Calculated properties

According to rev-vdW-DF2, PO adsorbed on the Al-terminated θ-CuAl₂(001) surface has a shortest O–Al bond length between adsorbate and surface of 1.77 Å, a shortest P–Al bond length between adsorbate and surface of 2.40 Å and an O–P bond distance in the adsorbate of 1.66 Å.
At the r2SCAN+rVV10 level, H₂O adsorbed on the amorphous Al₂O₃ surface carrying 7.2 OH per square nanometre (molecular adsorption, coverage 0.90 nm⁻²) (remark: one small patch, and a learned potential made the glass; the surface is metastable, as it has a lower form) shows a shortest bond from adsorbate O to surface Al of 2.18 Å, a shortest H···acceptor distance in an O-H···O hydrogen bond from the adsorbate of 1.67 Å and a largest O-H bond length change, adsorbed minus free molecule of 0.037 Å.